{"compound": "Ru", "space_group": "P63/mmc", "system": "cleavage through a sheet of Ta on Ru sites in the (0001) plane, 3.95 Ta per nm² or 1 per 4 primitive cells of the plane, neutral cell, cut between atomic planes 2.13 Å apart", "method": "r2SCAN+rVV10 on r2SCAN geometries", "remark": "the same calculation in r2SCAN missed its lab check", "change in relaxed ideal work of fracture per Ta atom (energy at the new surface minus that in the bulk, negative if embrittling) [eV]": -0.06, "relaxed (W_sep − W_sep,pure)/W_sep,pure [%]": -0.6}